## Zn3Si (P63/mmc)
HSE12s results
remark: without LO-TO splitting
highest zone-center phonon: 270 cm-1

## GaAl4N2As3 (No. 160), biaxial ε∥ = +1.5%, (0001) plane
PET-MAD-S 1.6 (machine-learned potential) results
remark: without LO-TO splitting
highest zone-center phonon: 733 cm-1

## Zr2Fe2Al (No. 71), uniaxial [100] strain of +3%, laterally clamped
r2SCAN meta-GGA results
remark: without LO-TO splitting
highest zone-center phonon: 311 cm-1

## diplatinum silicide (No. 139)
DFT (PBEsol) results
remark: without LO-TO splitting
highest zone-center phonon: 341 cm-1

## InSiS3 (P-31m), +0.5% biaxial strain in the (0001) plane
rVV10 results
remark: without LO-TO splitting
highest zone-center phonon: 551 cm-1

## MgMn2Hg2Te5 (No. 44)
DFT (PBEsol) results
remark: not the ground state; without LO-TO splitting
highest zone-center phonon: 264 cm-1

## MnAlSn (No. 62), biaxial ε∥ = -0.8%, (001) plane
PET-OMat-S (machine-learned potential) results
remark: without LO-TO splitting
highest zone-center phonon: 347 cm-1

## SrCaBi4O8 (No. 8)
PET-OMAD-S+D3(BJ) (machine-learned potential) results
remark: without LO-TO splitting
highest zone-center phonon: 652 cm-1

## strontium hafnium oxide (No. 167)
DFT (PBEsol) results
remark: without LO-TO splitting
highest zone-center phonon: 812 cm-1

## MgLaNi2Ga2 (No. 164)
PET-OMat-S (machine-learned potential) results
remark: without LO-TO splitting
highest zone-center phonon: 293 cm-1

## Cu2InGaS4 (I-4), +3.6% shear strain between [001] and [110]
HISS results
remark: without LO-TO splitting
highest zone-center phonon: 367 cm-1

## Rb2InAlS4 (No. 10)
optPBE-vdW results
remark: without LO-TO splitting
highest zone-center phonon: 328 cm-1